Calculated properties

Within r2SCAN, SrPt4ZnSb (R-3) is found to have an average Bader volume of Sr of 16.4 Å^3, an average Bader volume of Pt of 20.6 Å^3, an average Bader volume of Zn of 12.4 Å^3 and an average Bader volume of Sb of 19.0 Å^3.
Within r2SCAN, La4AgIn (P4/mmm) is found to have an average Bader volume of La of 31.5 Å^3, an average Bader volume of Ag of 33.2 Å^3 and an average Bader volume of In of 37.2 Å^3.
Hg5Te4Se (R3m) was studied in r2SCAN+rVV10, where its average Bader volume of Hg equals 29.5 Å^3, its average Bader volume of Te equals 38.9 Å^3 and its average Bader volume of Se equals 32.7 Å^3.
La3Zn22 (I41/amd) was studied in r2SCAN, where its average Bader volume of La equals 22.4 Å^3 and its average Bader volume of Zn equals 15.9 Å^3.
HfVIrAl (F-43m) was studied in r2SCAN, where its average Bader volume of Hf equals 13.1 Å^3, its average Bader volume of V equals 12.7 Å^3, its average Bader volume of Ir equals 29.2 Å^3 and its average Bader volume of Al equals 8.4 Å^3.
C16H13Cl3N2O3S (P-1) was studied in r2SCAN+rVV10, where its average Bader volume of C equals 8.3 Å^3, its average Bader volume of H equals 6.2 Å^3, its average Bader volume of O equals 17.8 Å^3, its average Bader volume of N equals 13.3 Å^3, its average Bader volume of S equals 26.0 Å^3 and its average Bader volume of Cl equals 27.8 Å^3.
NbCrFe (Amm2) was studied in r2SCAN, where its average Bader volume of Nb equals 15.0 Å^3, its average Bader volume of Cr equals 12.7 Å^3 and its average Bader volume of Fe equals 13.4 Å^3.
Within r2SCAN+U, Na4Ce2Cl9 (P-3c1) is found to have an average Bader volume of Na of 9.5 Å^3, an average Bader volume of Ce of 22.3 Å^3 and an average Bader volume of Cl of 36.3 Å^3.